DFT results

Task: estimate the PET-OMat-S (machine-learned potential) result for hexagonal Co-Bi compound CoBi in P6_3/mmc.
Answer: bulk modulus 88 GPa